Simulation summary

a-Al$_{2}$O$_{3}$ slab with 7.2 surface OH per nm², reaction O-[C3H9Si]* + Mo(NMe2)4 → O-Mo(NMe2)3* + [C3H9Si]NMe2 (Mo(NMe2)4 = tetrakis(dimethylamido)molybdenum) at a full inhibitor layer of (dimethylamino)trimethylsilane (bound by SiMe3(NMe2) + H* → SiC3H9* + C2H7N; 2.7 per nm²), less one molecule per cell,, 1.11 nm² cell | r2SCAN+rVV10 (remark: not checked against measurements; one patch of a glass that a learned potential made; the slab has a lower form) | reaction energy to the adsorbed products, relative to the separated reactants -0.10 eV
reaction Mo((CH3)3CN)2(CH3NCH2)(N(CH3)2)* → Mo((CH3)3CN)2(N(CH3)2)* + CH3NCH2* on Mo(111) | RPBE//rev-vdW-DF2 (remark: this method puts whole depositions too far uphill) | reaction energy with each species adsorbed separately -2.09 eV
methylated amorphous SiO2 (a model of SiOCH), with 2.8 Si-CH3 and 1.4 OH per nm², reaction [CH3O3S]* + Ru(EtCp)2 → EtCp* + [CH3O3S]Ru(EtCp) (Ru(EtCp)2 = bis(ethylcyclopentadienyl)ruthenium) at a full inhibitor layer of methanesulfonic acid (bound by MeSO3H + OH* → CH3SO3* + H2O; 0.7 per nm²), 1.45 nm² cell | ωB97M-V//r2SCAN+rVV10 (remark: not checked against measurements; one patch of a glass that a learned potential made; the slab may have a lower form) | reaction energy to the adsorbed products, relative to the separated reactants 2.13 eV | overall reaction energy, separated reactants to separated products 2.59 eV
reaction Me-amd* + O* → CH3NC(CH3)NCH2* + OH* on Ru(10-15), Me-amd: N,N'-dimethylacetamidinate | rev-vdW-DF2 (remark: not checked against measurements) | reaction energy with each species adsorbed separately 0.23 eV